First-principles data

4H-SiC (space group P63mc), Sr on Si's site, 4H polytype, quasi-cubic (k) Si site, charge -2, no free-carrier scattering, 1e20 defects/cm³ | r2SCAN + T-matrix and Boltzmann transport (remark: this method missed its lab check on dopants that give free carriers; the defect's scattering is probably a little low) | mean phonon-defect scattering rate (2 THz) 2.7 ns⁻¹ | mean phonon-defect scattering rate (3 THz) 270 ns⁻¹ | mean phonon-defect scattering rate (4 THz) 170 ns⁻¹ | mean phonon-defect scattering rate (6 THz) 70 ns⁻¹ | mean phonon-defect scattering rate (8 THz) 130 ns⁻¹ | mean phonon-defect scattering rate (12 THz) 110 ns⁻¹